{"compound": "Ba2ZnBi2(011) on a MoO3(100) substrate", "method": "r2SCAN+rVV10 with HSE06 band edges", "valence band lineup (Ba2ZnBi2 measured from MoO3) [eV]": 3.66, "conduction band lineup (Ba2ZnBi2 measured from MoO3) [eV]": 0.49}
{"compound": "CuAlTe2(001) on a CdZnTe2(001) [zincblende (100)] substrate", "method": "r2SCAN+rVV10 with HSE06 band edges", "remark": "not checked against measurements", "valence band lineup (CuAlTe2 measured from CdZnTe2) [eV]": 0.29, "conduction band lineup (CuAlTe2 measured from CdZnTe2) [eV]": 0.87}
{"compound": "Pca21 Bi2MoO6(100) on Fm-3m BaO(100)", "method": "r2SCAN+rVV10 with HSE06 band edges", "valence band lineup (Bi2MoO6 measured from BaO) [eV]": -0.85, "conduction band lineup (Bi2MoO6 measured from BaO) [eV]": -1.03}
{"compound": "MgGeP2(100) on a cubic ZnS(110) substrate", "method": "r2SCAN+rVV10 with HSE06 band edges", "valence band lineup (MgGeP2 measured from ZnS) [eV]": 0.91, "conduction band lineup (MgGeP2 measured from ZnS) [eV]": -0.41}
{"compound": "F-43m AlAs(110) on P-42m AgIn5Se8(001)", "method": "r2SCAN+rVV10 with HSE06 band edges", "valence band lineup (AlAs measured from AgIn5Se8) [eV]": -0.25, "conduction band lineup (AlAs measured from AgIn5Se8) [eV]": 0.54}
{"compound": "F-43m AlP(100) on I-42m Cu2ZnGeS4(001)", "method": "r2SCAN+rVV10 with HSE06 band edges", "valence band lineup (AlP measured from Cu2ZnGeS4) [eV]": 0.91, "conduction band lineup (AlP measured from Cu2ZnGeS4) [eV]": 1.51}
{"compound": "ZnSnP2(100) on a MgSiAs2(001) substrate, lattice match 3", "method": "hybrid DFT (HSE06)", "remark": "not checked against measurements", "valence band lineup (ZnSnP2 measured from MgSiAs2) [eV]": 0.05, "conduction band lineup (ZnSnP2 measured from MgSiAs2) [eV]": 0.02}
{"compound": "zinc-blende BN(110) on an AgInTe2(110) substrate", "method": "r2SCAN+rVV10 with HSE06 band edges", "valence band lineup (BN measured from AgInTe2) [eV]": -2.40, "conduction band lineup (BN measured from AgInTe2) [eV]": 2.60}